Simulation summary

Q: What does GGA-PBEsol give for Ru at the fcc Cu Σ17(410)[001] symmetric tilt grain boundary (1 solute atom per 0.79 nm²) (remark: the same calculation in r2SCAN missed its lab check)?
A: The solute binding energy at the most stable site relative to a substitutional site in bulk Cu, negative if bound is -0.21 eV.